DFT results

[B2GP-PLYP-D3(BJ)//ωB97X-D3(BJ)] gaseous LaCp⁻, doublet, anion of: (cyclopentadienyl)lanthanum (remark: spin-contaminated): relative electronic energy of the quartet state (doublet = 0) = 0.49 eV
[r2SCAN-D4//ωB97X-D3(BJ)] gaseous ZrEtCl⁻, doublet, anion of: chloro(ethyl)zirconium: relative electronic energy of the quartet state (doublet = 0) = 0.08 eV
[B2GP-PLYP-D3(BJ)//ωB97X-D3(BJ)] gaseous NiS⁻, doublet, anion of: nickel monosulfide (remark: a ground state's spin is unsure; spin-contaminated; an electronic state is unsure): relative electronic energy of the quartet state (doublet = 0) = -0.09 eV
[ωB97M-V//ωB97X-D3(BJ)] gaseous IrHF3, name: trifluorohydridoiridium: relative electronic energy of the quartet state (doublet = 0) = 0.23 eV
[PBE0-D3(BJ)//ωB97X-D3(BJ)] gaseous RuO(OH), name: hydroxooxoruthenium (remark: a ground state's spin is unsure): relative electronic energy of the quartet state (doublet = 0) = 0.12 eV
[B2GP-PLYP-D3(BJ)//ωB97X-D3(BJ)] gaseous HfCpBr⁻, doublet, anion of: bromo(cyclopentadienyl)hafnium: relative electronic energy of the quartet state (doublet = 0) = 0.40 eV
[PBE0-D3(BJ)//ωB97X-D3(BJ)] gaseous IrCl3⁻, doublet, anion of: iridium trichloride (remark: a ground state's spin is unsure): relative electronic energy of the quartet state (doublet = 0) = 0.10 eV
[ωB97M-V//ωB97X-D3(BJ)] gaseous WF3Cl⁻, doublet, anion of: chlorotrifluorotungsten: relative electronic energy of the quartet state (doublet = 0) = 0.17 eV
[r2SCAN-D4//ωB97X-D3(BJ)] gaseous RuMeF3⁺, doublet, rearranged, cation of: trifluoro(methyl)ruthenium (remark: a ground state's spin is unsure; lacks the spin-orbit correction): relative electronic energy of the quartet state (doublet = 0) = -0.61 eV
[ωB97M-V//ωB97X-D3(BJ)] gaseous Co(CO), name: carbonylcobalt (remark: spin-contaminated): relative electronic energy of the quartet state (doublet = 0) = 0.33 eV
[PBE0-D3(BJ)//ωB97X-D3(BJ)] gaseous Mo(NtBu)(NH2)2⁻, doublet, anion of: diamido(tert-butylimido)molybdenum: relative electronic energy of the quartet state (doublet = 0) = 0.31 eV
[PBE0-D3(BJ)//ωB97X-D3(BJ)] gaseous MoCl2(CO)2⁺, doublet, cation of: dicarbonyldichloromolybdenum: relative electronic energy of the quartet state (doublet = 0) = 0.44 eV
[B2GP-PLYP-D3(BJ)//ωB97X-D3(BJ)] gaseous MoH2F2⁺, doublet, rearranged, cation of: difluorodihydridomolybdenum: relative electronic energy of the quartet state (doublet = 0) = 0.13 eV
[ωB97M-V//ωB97X-D3(BJ)] gaseous OsI4⁺, doublet, cation of: osmium tetraiodide (remark: the ion may have a lower form): relative electronic energy of the quartet state (doublet = 0) = 0.23 eV
[PBE0-D3(BJ)//ωB97X-D3(BJ)] gaseous MoCp(OH)2, name: (cyclopentadienyl)dihydroxomolybdenum (remark: a ground state's spin is unsure): relative electronic energy of the quartet state (doublet = 0) = -0.10 eV
[PBE0-D3(BJ)//ωB97X-D3(BJ)] gaseous CoCp(CO)(NH3)⁺, doublet, cation of: ammine(carbonyl)(cyclopentadienyl)cobalt: relative electronic energy of the quartet state (doublet = 0) = 0.52 eV